Simulation summary

(101) surface of α-cristobalite SiO₂ with 4.9 Q³ silanols/nm², band of the Si-O stretch of OH bonded to Si (mixed with the motion of the slab's own bonds; 3 modes per cell) at the reacting site after the step Ga-O-H* + HfCl4 → Ga-O-HfCl3* + HCl (earlier: GaMe3 binds at O-H and loses Me as CH4, then H2O replaces the grafted group's Me with OH, releasing CH4 (twice)), simulation cell of 1.6 nm² | r2SCAN+rVV10 (remark: not checked against measurements; the product may have lower forms) | infrared band strength per cell for out-of-plane polarisation: 140 km/mol